ordered In₂Se₀.₅S₂.₅ (space group Pmmn) by r²SCAN+rVV10 → dE_g/dP 30.6 meV/GPa, computed hydrostatic deformation potential of the gap (dE_g/dlnV) -1.65 eV, computed a_V (lowest direct gap) -1.65 eV, bulk modulus (K) 54.1 GPa
BaCr4Sb2O12 (space group I4/m) by r²SCAN+U → dE_g/dP 20.6 meV/GPa, computed hydrostatic deformation potential of the gap (dE_g/dlnV) -3.03 eV, computed a_V (lowest direct gap) -2.92 eV, logarithmic volume derivative of the magnetic moment 0.20, bulk modulus (K) 147 GPa